DFT results

Task: estimate the PET-OMat-S (machine-learned potential) result for SrAg4Ge2 (Cmmm) (remark: without LO-TO splitting).
Answer: top zone-centre optical mode 187 cm-1

Q: What does HSE06 give for S substituting for N in ordered Sc1.5Al0.5N (P6_3/mmc) (sublattice concentration 1/16)?
A: The energy of substitution is 1.33 eV.

Q: What does r2SCAN50 give for In substituting for Cd in Fr2CdTe2 (Ibam) (sublattice concentration 1/6)?
A: The calculated highest occupied to lowest unoccupied eigenvalue gap is 2.315 eV, the net μ_spin per cell is 1 μ_B and the max. atomic spin moment ms is 0.220 μ_B.

Task: estimate the HSE06 result for Na substituting for Ca in Ca2Zn3InGa4 (C222) (sublattice concentration 1/6).
Answer: density of states within about 0.4 eV of the Fermi energy 0.271 states/eV per atom

Q: What does LDA give for ordered Mg0.25Cd0.75S (P3m1)?
A: The calculated max. energy gap near EF is 1.218 eV and the calculated highest occupied to lowest unoccupied eigenvalue gap is 1.218 eV.

Task: estimate the mTASK result for La2PtPd2 (Immm).
Answer: calculated bandgap 0.00 eV

Q: What does PET-OMat-S+D3(BJ) (machine-learned potential) give for Bi substituting for Cd in Cu2CdSiS2Se2 (C2) (sublattice concentration 1/4)?
A: The energy of substitution is 1.67 eV.

Q: What does MS0 give for Sb3AsTe3 (Pm) (remark: doubtful: it includes the strain energy of another functional's geometry)?
A: The mixing energy relative to Sb4Te3 and As4Te3 in the R-3m structure is 5.568 meV per atom.

Q: What does r2SCAN give for TaNb2Ge2 (P4/mbm)?
A: The heat of formation is -0.46 eV per atom.

Task: estimate the r2SCAN+rVV10 result for the (11-20) surface of BaNi3 (R-3m) (12.2 Å film).
Answer: density of states within about 0.2 eV of the Fermi energy 1.057 states/eV per atom

Task: estimate the PBEsol result for a (110) film of Ba3Ga2 (about 12 Å thick, with Ca for the outermost Ba).
Answer: density of states within about 0.2 eV of the Fermi energy 0.843 states/eV per atom

Task: estimate the r2SCAN result for a neutral Hf vacancy (next to 3 C and 1 N) in Hf2CN (R3m) (28-atom supercell, elemental reference states).
Answer: energy of formation 5.56 eV

Task: estimate the PBEsol result for Br substituting for O in α-silver gallate (sublattice concentration 1/14).
Answer: energy of substitution 3.92 eV

Task: estimate the HISS result for neutral N in an interstitial position in TiTaAl4 (I-4m2) (24 atoms/cell).
Answer: density of states within about 0.4 eV of the Fermi energy 0.366 states/eV per atom

Q: What does r2SCAN+rVV10 give for TiNi7 (P-6m2)?
A: The density of states within about 0.4 eV of the Fermi energy is 1.116 states/eV per atom, the DOS spin polarization near EF is -57.74 % and the max. atomic spin moment ms is 0.704 μ_B.

Q: What does HSE06 give for Al substituting for B in CuBC4N4 (P-43m) (1 in 4)?
A: The calculated max. energy gap near EF is 4.575 eV and the calculated highest occupied to lowest unoccupied eigenvalue gap is 4.575 eV.